Calculated properties

According to rev-vdW-DF2, the reaction AlH(CH3)2* → AlH(CH3)* + CH3* on Al-terminated θ-CuAl2(001) precovered with 2.2 dmap per nm² (1.83 nm² cell, dmap: 1-dimethylamino-2-propoxide) (remark: this method missed its lab check on clean surfaces' barriers; the surface itself rearranges; the layer rearranges into a higher form than its reference, and a lower one may exist) has a reverse activation energy relative to the separately adsorbed products of 1.02 eV and an apparent activation barrier, referenced to the gas-phase reactant of -0.53 eV.
According to r2SCAN, a V_O carrying 2 extra H atoms near the amorphous SiO2/orthorhombic HfO2(100) interface (0.7 Å into the orthorhombic HfO2 from interface 1) (remark: one site in one model; a lower state of another sort isn't counted; not checked against measurements) has a ΔE_pass vs. H2 molecules (exothermic < 0), EF at midgap of o-HfO2 of -0.73 eV.
At the r2SCAN level, an O atom (bonded to 1 In, 1 Ga and 2 Zn; 3.75 Å from the defect) at interstitial H (charge +1; as a hydroxyl; nearest metals Ga at 2.3 Å, Ga at 2.4 Å, Zn at 2.5 Å, Zn at 2.9 Å and Ga at 3.1 Å) in amorphous In-Ga-Zn oxide (In:Ga:Zn = 1:3:2) (remark: not checked against measurements; a learned potential made the glass; includes a lasting rearrangement of the glass; without the cell's charged background, about 0.2 eV higher per unit of positive charge; with the core hole its sign may differ) shows an initial-state O 1s core-level binding energy shift relative to the O average in the defect-free film of 0.36 eV and an initial-state ΔBE(O 1s) vs. the same atom without the defect of 0.02 eV.
At the r²SCAN ΔSCF on r²SCAN+rVV10 geometries level, a surface Ti atom (bonded to 5 O, and to Br of the adsorbate; 1.6 Å below the adsorbate-free surface's top heavy atom; one of 4 alike) beside intact adsorbed HfBr4 on hydroxylated anatase TiO2(001) surface (4.7 terminal OH/nm²) (coverage 0.78 per nm²) (remark: its lab check passed, but had no case like this; the real surface's full reconstruction is left out; less sure, as electrons probably drifted into a level that the hole pulls down; less sure for a transition metal in a compound) shows a ΔEB(Ti 2p3/2) relative to the substrate line of -0.50 eV and a final-state component of the Ti 2p3/2 CLS (referenced to the substrate line) of 0.01 eV.
According to transition-state theory with Eckart tunneling on PBE0-D3(BJ)//ωB97X-D3(BJ), the gas-phase abstraction RhH(CO)4 + NH2 → Rh(CO)4 + NH3 (remark: not checked against measurements; overstated, as the saddle lies below the reactants) has a log10 of the high-pressure-limit rate constant (cm³ molecule⁻¹ s⁻¹) at 100 °C of -11.7, a log10 of the high-pressure-limit rate constant (cm³ molecule⁻¹ s⁻¹) at 200 °C of -11.8, a log10 of the high-pressure-limit rate constant (cm³ molecule⁻¹ s⁻¹) at 300 °C of -11.9 and a log10 of the high-pressure-limit rate constant (cm³ molecule⁻¹ s⁻¹) at 400 °C of -12.0.
According to r2SCAN, TiAl3 [I4/mmm] (D022 structure, in shear on (010) along [100], other stresses relaxed) has a strain energy at 1.4% shear strain of 1.3 meV/atom, a strain energy at 3.5% shear strain of 8.3 meV/atom, a strain energy at 7% shear strain of 33.0 meV/atom, a strain energy at 10.5% shear strain of 72.6 meV/atom, a strain energy at 14% shear strain of 125.2 meV/atom and a strain energy at 17.5% shear strain of 188.0 meV/atom.
At the r2SCAN level, an O dangling bond with a single Si backbond near the SiO2/Si-strained Si0.5Ge0.5(001) interface (5.3 Å into the amorphous SiO2 from interface 1, total charge 0, reaction: O-H → bare O + H on a nearby anion) (remark: one path at one site in one model; not checked against measurements) shows an Ea,fwd of 2.89 eV, a reverse activation energy of 0.45 eV and a reaction energy of 2.43 eV.
At the rev-vdW-DF2 level, the band of the C-C stretch of CH2 bonded to two C (mixed with the bend of CH bonded to two C and Ir; the 4th highest in wavenumber of 4 such; one mode per cell) at the reacting site after the step O-H* + Ir(EtCp)(cod) → O-Ir(cod)* + EtCpH (cod = 1,5-cyclooctadiene) on hydroxylated (101) face of α-cristobalite SiO2 with 4.9 OH nm⁻² present as single silanols (1.6 nm² cell) (remark: such values missed their lab check in r2SCAN+rVV10; the product may have lower forms) shows a ν̃_harm of 774 cm⁻¹.
According to r²SCAN+rVV10 + harmonic transition-state theory on rescaled r²SCAN geometries and vibrations, diffusion of interstitial bromine in Ni3Al (trinickel aluminide) [Pm-3m, cubic] (on the way Br takes a site of Ni and pushes that atom out, under 1 bar of Br2, as if the solution stayed dilute and no compound formed) (remark: not checked against measurements; run without spin, though r2SCAN would give the crystal moments; the small cell strains the interstitial, raising its energy; the small cell strains the saddle, raising its energy) has a base-10 logarithm of the permeability in atoms per meter per second at 100 °C of -70.8, a base-10 logarithm of the permeability in atoms per meter per second at 400 °C of -31.5 and a base-10 logarithm of the permeability in atoms per meter per second at 800 °C of -13.3.
At the G0W0@ωB97X-D3(BJ)//ωB97X-D3(BJ) level, gaseous SnHEt3 (name: triethylhydridotin) (remark: not checked against measurements) shows an ionisation energy of occupied level 8, counted from the highest, degenerate levels grouped of 15.4 eV, an ionisation energy of occupied level 9, counted from the highest, degenerate levels grouped of 15.8 eV, an ionisation energy of occupied level 10, counted from the highest, degenerate levels grouped of 20.1 eV and an ionisation energy of occupied level 11, counted from the highest, degenerate levels grouped of 23.9 eV.
At the RPBE on rescaled r²SCAN geometries level, cleavage along the (111) plane of TaC (tantalum carbide) [Fm-3m, cubic] (cut between atomic planes 1.29 Å apart, with C outermost on one side and Ta on the other) (remark: not checked against measurements; may be of another magnetic state) shows an ideal work of separation W_sep to create two unrelaxed surfaces of 8.98 J/m^2 and a rigid-block cohesive strength estimated at the separation of maximum traction in r2SCAN of 63.7 GPa.
According to r²SCAN+rVV10, the reaction O-Sn(iPr)(NMe2)2* + H2O → O-Sn(iPr)(NMe2)(OH)* + HNMe2 (co-reactant's ligand exchange; following O-H* + Sn(iPr)(NMe2)3 → O-Sn(iPr)(NMe2)2* + HNMe2; the grafted Sn is bonded to one O of the surface) on hydroxylated rutile SnO2(110) with 4.7 terminal and 4.7 bridging OH groups per nm² (1.29 nm² cell) (remark: not checked against measurements; other bonds change too; sensitive to the slab's thickness) has a net reaction energy including product desorption, from separated reactants to separated products of -0.27 eV, a reaction energy from separated reactants to adsorbed products, before desorption of -1.05 eV and a desorption energy of the gaseous product of 0.77 eV.
According to r²SCAN on HSE06 geometries, Cl on O's site next to La on Zr's site in monoclinic ZrO2 [P21/c] (charge -1, spin 1/2, on the O site with 3 Zr at a mean 2.09 Å, about C1 symmetry, nucleus: Cl with 2 Zr at 2.46 to 2.49 Å, 2 O at 2.60 to 2.67 Å and 1 La at 2.78 Å, part of the defect, 2.49 Å from the atom with the most spin) (remark: the sign means little, as η is near 1) has a quadrupolar coupling constant CQ of chlorine-35 of -11.5 MHz.
At the LAK ΔSCF on r²SCAN geometries level, an O atom (neighbours Zn at 2.07 Å (which has 4 O), In at 2.10 Å (5 O), In at 2.27 Å (4 O), In at 2.29 Å (6 O); 1.7 Å from the defect) at an O vacancy (charge +2; the missing O was bonded to 2 In and 2 Zn; nearest metals In at 2.0 Å, In at 2.2 Å, Zn at 2.6 Å, Zn at 2.9 Å and Zn at 3.1 Å) in amorphous 3:1:1 indium-gallium-zinc oxide (remark: not checked against measurements; a learned potential made the glass; includes a lasting rearrangement of the glass; without the cell's charged background, about 0.2 eV higher per unit of positive charge) shows an O 1s core-level shift (CLS) from the mean O binding energy in the pristine film of 0.57 eV.
At the HISS level, defect complex of N_O and H near the interface of amorphous HfO2 on amorphous InGaZn4O7 (0.5 Å into the amorphous InGaZn4O7 from interface 1) (remark: one site in one model; the defect moves or rebonds away from this site; the passivant doesn't stay bonded at the defect; includes a wider rearrangement of the stack; its depth differs with its charge; not checked against measurements) shows an Eb(H) at constant q = +3 (vs. free H atom, Eb > 0 means bound) of 3.52 eV.
According to r2SCAN, a Si dangling bond (backed by two Si and one O) with added NH2 near the interface of HfO2/SiO2 on Si(001) (0.5 Å into the Si from interface 4, the lower (001) face of Si against SiO2) (remark: one site in one model; the site was built around H, so may be tight; a lower structure may be missing; its depth differs with its charge; not checked against measurements) has a NH2-radical binding energy (bound if >0), q = 0 before and after binding of 4.29 eV, a binding energy (bound if positive) w.r.t. the free NH2 radical, p-type limit with EF at the VBM of Si of 4.29 eV, an energy to remove the bound NH2 as a free radical, with EF at mid-gap of Si of 4.29 eV and a binding energy (positive if bound) relative to a free NH2 radical, Fermi level at the CBM of Si of 4.29 eV.
According to r²SCAN+rVV10, an O vacancy near the Si(001)/SiO2 boundary (model no. 3) (0.9 Å into the Si from interface 1, total charge 0, reaction: Si-Si + H2O → Si-OH + H-Si) (remark: one path at one site in one model; the bonds that change differ from those named; the reactants have a lower arrangement; not checked against measurements) has a formation energy of the initial state from the neutral site and gas-phase H2O of -0.30 eV.
At the r2SCAN level, an O atom (bonded to 1 In and 3 Zn; 3.83 Å from the defect) at an O vacancy (charge 0; the missing O was bonded to 2 In and 2 Zn; nearest metals In at 1.5 Å, Zn at 2.0 Å, In at 2.5 Å, Zn at 2.5 Å and Zn at 3.3 Å) in non-crystalline In-Zn oxide of metal composition In:Zn = 1:5 (remark: such values missed their lab check; a learned potential made the glass; includes a lasting rearrangement of the glass) shows a C_Q(¹⁷O) of -1.35 MHz and an EFG tensor asymmetry of 0.52.
At the harmonic transition-state theory on rev-vdW-DF2 level, the reaction SiH3N(CH3)2* → N(CH3)2* + SiH3* on Si-terminated PtSi(011) (axes b < a < c) precovered with 3.8 CH3 per nm² (1.58 nm² cell) (remark: this method missed its lab check on clean surfaces' barriers; any barrier to entering the layer is left out; may be too fast, as any rise to the separated fragments isn't counted) shows a log10 γ (reaction probability per gas-phase collision with the surface, no blocking by the layer, 300 °C) of -0.8.
According to r²SCAN+rVV10, antipolar orthorhombic (Pbca) ZrO2 doped with 6.25 cat.% La, charge-compensated by oxygen vacancies on 1.56% of the O sites (clamped to the polar phase's (001) plane at +3% biaxial strain, in its own lowest orientation, one quasi-random Zr30La2O63 cell) has a unit-cell volume per cation site of 35.32 Å3 and an average biaxial film stress σf (compressive negative) of 9.4 GPa.
According to r2SCAN, Te diffusion along the Σ11 (113)[1-10] symmetric tilt grain boundary in fcc Rh (remark: this method missed its lab check) has a ΔE_seg (reference: most stable solute site in bulk Rh, negative = segregation favored) of -0.47 eV.
According to ωB97M-V/C-PCM//B3LYP-D4, F⁻-assisted Si–Ge bond oxidation by H2O2 in water for the SiH2(OH)-GeH3 cluster model of SiGe (3 further explicit waters, etchant at 1 mol/L, its parts already together, an alternative to the lowest path found, multistep oxidation) (remark: this method missed its lab check; ωB97M-V's barriers for Ge and SiGe are far above those from measured etch rates) has a ΔG‡ at 25 °C (maximum rise in G from the reactants or any prior minimum) of 61.2 kJ/mol.
At the HSE06 ΔSCF on r²SCAN+rVV10 geometries level, a C atom (in CH3O; bonded to 3 H and O) of the adsorbed product of the step OH* + MeOH → OMe* + H2O on hydroxylated β-Ga2O3(010), with 5.8 terminal OH and 5.8 bridging OH per nm² (coverage 0.73 per nm²) (remark: its lab check passed, but had no case like this; the product may have lower forms) shows an EB(C 1s) (adsorbate-free surface E_vac = 0, calibrated to one experimental line) of 290.97 eV.
According to r²SCAN+rVV10, the band of the rock of CH3 bonded to C (4 modes per cell) at the reacting site after the step Ru(dmbd)(CO)3 → Ru(dmbd)(CO)2* + CO* (dmbd = 2,3-dimethylbutadiene) on bare Al(111) (1.1 nm² cell) (remark: the product may have lower forms) has a band composition (share of the assigned motion) of 64 %.
According to PBE0-D3(BJ)//ωB97X-D3(BJ), the gas-phase dissociative ionization e⁻ + Ru(CO)(tBu-dad) → Ru(tBu-dad) + CO⁺ + 2 e⁻ (tBu-dad: 1,4-di-tert-butyl-1,4-diazabutadiene) (remark: not checked against measurements; a ground state's spin is unsure) has a thermochemical threshold at 0 K of 16.46 eV.
At the r²SCAN+rVV10 on rev-vdW-DF2 geometries level, an ordered monolayer of the amine C8H19N (R-NH2 → RNH2*, R = octyl) on bare RuAl(110) (remark: this kind of calculation missed its lab check; r2SCAN+rVV10's magnetism here may be an artefact) shows a grafting density σ with minimum energy per molecule (σ = 3.19, 3.99 or 5.32) of 3.19 molecules/nm².
At the PBEsol on rescaled r²SCAN geometries level, a suspended (111)-oriented film, 3.02 nm in thickness, of ScAl [Pm-3m, cubic] (31 atomic layers, both faces Al-terminated) (remark: this method missed its lab check on elements' work functions) shows a WF of 4.54 eV.
According to rev-vdW-DF2, CH3C(ads) → CH3(ads) + C(ads) on Ir(100) has a C–C distance at the transition state (breaking bond) of 1.96 Å, an imaginary frequency of the transition state (magnitude, rigid slab) of 397 cm⁻¹, a net Bader charge of the adsorbate at the transition state of -0.42 e and a ZPE correction to Ea,fwd of -0.07 eV.
According to r²SCAN+rVV10, a single Al adatom on Ti(0001) under 3% of biaxial compression (remark: this method missed its lab check on metal adatoms; the clean slab's structure differs between functionals) has an adatom adsorption energy E_ads (gas-phase atom as zero, negative if bound) of -3.970 eV.
According to harmonic transition-state theory on r²SCAN+rVV10//rev-vdW-DF2, the reaction CH3CH2I* → CH2CH2I* + H* on Mo(110) precovered with 5.3 Br per nm² (1.12 nm² cell) (remark: the same calculation in rev-vdW-DF2 missed its lab check on clean surfaces' barriers; the layer rearranges into a higher form than its reference, and a lower one may exist; an adsorbed state may be short-lived; the saddle is mainly another motion than the bond's breaking; further bonds break past the saddle) has a log10 of the reverse rate constant in s⁻¹ at 300 °C, per site at unit coverages of 10.7.
According to HSE06-D3(BJ)//r²SCAN+rVV10, the ligand transfer F* + BCl3 → Cl* + BFCl2, which hands Cl to the added Zn atom (originally bonded to 5 F) on ZnF2(110) with one added ZnF2 unit (1.65 nm² cell) (remark: not checked against measurements; the product has a lower form) has a reaction energy ΔE = E(separated products) − E(separated reactants) of -0.79 eV and a product desorption energy of 0.69 eV.
According to DLPNO-CCSD(T)/CBS//B3LYP-D4 plus ωB97M-V/SMD solvation, In-P bond breaking by H2O in the water-solvated In(OH)2(H2O)-PH2 cluster model of InP (no further explicit waters, etchant at 1 mol/L, hydrolysis) (remark: this method missed its lab check; the change with temperature is unreliable; the metal has fewer neighbors than in many solids, so may react far more easily than its film; the metal may hold too few waters; ωB97M-V's barriers on metals are below measured ones) has a log10 of the reaction rate per bond in 1/s from the Eyring equation for pure water at 80 °C of -4.8 and a log10 of the reaction rate per bond in 1/s from the Eyring equation for pure water at 160 °C of -2.5.